First-principles data

Calculations on Ga₄Al₂P₃As₃ in Pm with GFN1-xTB (tight binding) yield a lowest Γ-point phonon frequency excluding acoustic modes (imaginary reported as negative) of 49.84 cm-1.
With PET-MAD-S 1.6 (machine-learned potential), we obtain for silver indium antimonide (Ag₈In₃Sb) in R3m a lowest Γ-point phonon frequency excluding acoustic modes (imaginary reported as negative) of -44.22 cm-1.
Calculations on bismuth gallium aluminum nitride (BiGa₂AlN₄) in I4̄ with SevenNet-l3i5 (machine-learned potential) yield a lowest Γ-point phonon frequency excluding acoustic modes (imaginary reported as negative) of 124.9 cm-1.
Calculations on intermetallic KBaBi in P6̄2m with PET-OMat-S (machine-learned potential) yield a lowest Γ-point phonon frequency excluding acoustic modes (imaginary reported as negative) of 36.46 cm-1.
With PBEsol, we obtain for Lu3Ru2Zn4 in C2/m a lowest Γ-point phonon frequency excluding acoustic modes (imaginary reported as negative) of 67.44 cm-1.
Calculations on cadmium mercury zinc sulfide (Cd₂HgZnS₄) in Cm with MACE-MPA-0 (machine-learned potential) yield a lowest Γ-point phonon frequency excluding acoustic modes (imaginary reported as negative) of 30.10 cm-1.
Calculations on Ca2Al2S5 in P-3m1 with rev-vdW-DF2 yield a lowest Γ-point phonon frequency excluding acoustic modes (imaginary reported as negative) of 54.24 cm-1.
Calculations on C₁₄H₃₀Cl₂N₄O₈ in P1 with PET-MAD-S 1.6+D3(BJ) (machine-learned potential) (remark: doubtful: the cell isn't fully relaxed) yield a lowest Γ-point phonon frequency excluding acoustic modes (imaginary reported as negative) of 29.93 cm-1.